Lu5ScSe4S4 (P1) was studied in MACE-MPA-0 (machine-learned potential), where its ΔHf equals -1.93 eV per atom.
Hf4N5 (I4/m) was studied in MACE-MPA-0 (machine-learned potential), where its ΔHf equals -1.79 eV per atom.
Within OFR2, the W-Mo compound W5Mo (P4/mmm) (remark: doubtful: it includes the strain energy of another functional's geometry) is found to have a ΔHf of 0.00 eV per atom.
CsHgBrI2 (P21/m) was studied in SevenNet-0 (machine-learned potential) (remark: doubtful: it relaxed to a cell whose proportions differ from the given one's by over 8%), where its ΔHf equals -1.04 eV per atom.
Within GAM, MgZnHg2SeTe3 (Pmm2) is found to have a ΔHf of -0.25 eV per atom.
Within DFT (r2SCAN), the Co-Au-Cu-Sn compound CoAu3Cu2Sn6 (C2/m) is found to have a ΔHf of -0.05 eV per atom.
Ba2C2Br (C2/c) was studied in vdW-DF-cx, where its ΔHf equals -0.91 eV per atom.
Within DFT-PBEsol, Rb2ScSbTe4 (P2/m) is found to have a ΔHf of -0.87 eV per atom.
MoWVSe6 (Cm) was studied in PET-OMat-S (machine-learned potential) (remark: doubtful: it includes the strain energy of another functional's geometry), where its ΔHf equals -0.64 eV per atom.
Within PET-OMat-S (machine-learned potential), the chromium indium selenide CrIn2Se4 (Imma) is found to have a ΔHf of -0.48 eV per atom.
Within hybrid DFT (HSE06), the In-Ga-Al compound InGa4Al (C2/m) (remark: doubtful: it includes the strain energy of another functional's geometry) is found to have a ΔHf of 0.09 eV per atom.
RbNaCdO2 (C2/c) was studied in BEEF-vdW (remark: doubtful: it includes the strain energy of another functional's geometry), where its ΔHf equals -1.21 eV per atom.